DFT results

According to HSE06@PBE, orthorhombic ordered AlP₀.₂Sb₀.₈ in Imm2, no. 44 has a calculated E_gap of 1.31 eV.

At the LDA level, ZrGa2Al3 in C2/c shows a calculated E_gap of 0.00 eV.